{"compound": "CoPt4", "space_group": "I4/m, #87", "method": "hybrid DFT (HSE06)", "net magnetization [μB/atom]": 0.80}
{"compound": "stannite Cu2CoSnSe4", "system": "Pb incorporated on the Cu sublattice (Pb_Cu), 1 in every 8 substituted", "method": "SCAN+rVV10", "remark": "doubtful: it includes the strain energy of another functional's geometry", "substitution energy E_sub [eV]": 1.17}
{"compound": "K4As3PH4", "space_group": "P1, #1", "method": "DFT (r2SCAN)", "remark": "doubtful: it includes the strain energy of another functional's geometry", "ΔE_mix vs. P1 KPH and P1 KAsH [meV/atom]": 3.183}
{"compound": "Hf5Te4", "space_group": "I4/m", "method": "SG4", "electronic DOS in a window of about ±0.4 eV centered on the Fermi energy [states/eV per atom]": 0.579}
{"compound": "LaRh2CoGa4", "space_group": "R-3m, #166", "system": "neutral missing Rh atom (v_Rh), relative to the pure elements, supercell of 32 atoms", "method": "DFT (PBEsol)", "E_form [eV]": 1.73}
{"compound": "Mg2VI6", "space_group": "C2/m, #12", "method": "MACE-MPA-0+D3(BJ) (machine-learned potential)", "remark": "without LO-TO splitting", "maximum zone-center phonon frequency (no LO-TO splitting) [1/cm]": 257}
{"compound": "Sr2Ag3Zn4Sn", "space_group": "C222, #21", "method": "SG4", "electronic DOS in a window of about ±0.4 eV centered on the Fermi energy [states/eV per atom]": 0.452}
{"compound": "MgSc2Ir (110) surface", "space_group": "P4/mmm, #123", "system": "8.8 Å thick layer", "method": "hybrid DFT (HSE06)", "remark": "doubtful: it includes the strain energy of another functional's geometry", "surface energy γ [J m-2]": 1.18}